Crystal; Space group; Method; Lowest q = 0 optical phonon frequency ν_opt (minus sign if imaginary) [cm-1]
ordered TaW0.2Mo0.8; #123; HSE06; 31.66
hcp palladium; #194; GFN1-xTB (tight binding); 61.12
Ga3Al3N4P2; P3m1; PET-OMat-S (machine-learned potential); 62.01
Lu2CuO4; #139; SevenNet-l3i5 (machine-learned potential); 51.85